hexagonal MoCrC2 in P6_3/mmc, no. 194, biaxially strained by +0.5% in the (0001) plane
functional: PET-OMat-S (machine-learned potential)
energy relative to the unstrained cell: 0.908 meV/atom
mean in-plane stress, positive in tension: 3.053 GPa

AsF5 in I4/m, +0.8% biaxial strain in the (001) plane
functional: PBE+D3
remark: doubtful: it relaxed to a cell whose proportions differ from the given one's by over 8%
energy relative to the unstrained cell: 0.481 meV/atom
mean in-plane stress, positive in tension: 0.723 GPa

monoclinic ordered Ta0.6Nb0.4C in Cm, no. 8, uniaxially strained by +1% along [001]
functional: SevenNet-l3i5 (machine-learned potential)
energy relative to the unstrained cell: 1.157 meV/atom
uniaxial stress, positive in tension: 3.149 GPa

TiAl in P2/m, +1.5% shear strain between [001] and [010]
functional: PET-MAD-S 1.6 (machine-learned potential)
energy relative to the unstrained cell: 0.877 meV/atom
shear stress: 1.128 GPa

RhNiCu in I4mm, +2% biaxial strain in the (001) plane, other dimensions held
functional: PET-OMat-S (machine-learned potential)
energy relative to the unstrained cell: 11.37 meV/atom
mean in-plane stress, positive in tension: 7.028 GPa

monoclinic Hf2ZrTi3N6 in Cm, no. 8, biaxially strained by +2% in the (001) plane, cell otherwise fixed
functional: MACE-MPA-0 (machine-learned potential)
energy relative to the unstrained cell: 15.51 meV/atom
mean in-plane stress, positive in tension: 10.98 GPa

hexagonal ordered Ge0.25Si0.75 in P-6m2, no. 187, biaxially strained by +1.5% in the (11-20) plane
functional: GFN1-xTB (tight binding)
energy relative to the unstrained cell: 4.998 meV/atom
mean in-plane stress, positive in tension: 2.315 GPa

orthorhombic CoAg2Cu in Pmm2, no. 25, biaxially strained by -3% in the (001) plane
functional: PET-OMat-S (machine-learned potential)
energy relative to the unstrained cell: 12.76 meV/atom
mean in-plane stress, positive in tension: -4.533 GPa

MoTe4Br, sheet, +2% uniaxial strain in its plane, at right angles to a shortest lattice vector
functional: SevenNet-0 (machine-learned potential)
energy relative to the unstrained cell: 0.458 meV/atom
uniaxial stress, positive in tension: 0.160 N/m

PbSiGe6 in Amm2, -1.6% uniaxial strain along [010]
functional: GGA-PBEsol
energy relative to the unstrained cell: 1.866 meV/atom
uniaxial stress, positive in tension: -1.587 GPa

hexagonal Ce2NiSi3 in P-6m2, no. 187, uniaxially strained by +3% along [11-20]
functional: SevenNet-l3i5 (machine-learned potential)
energy relative to the unstrained cell: 5.170 meV/atom
uniaxial stress, positive in tension: 2.896 GPa

trigonal ordered CdS0.5Se0.5 in P3m1, no. 156, uniaxially strained by +1.5% along [0001]
functional: GGA-PBE
energy relative to the unstrained cell: 1.032 meV/atom
uniaxial stress, positive in tension: 0.916 GPa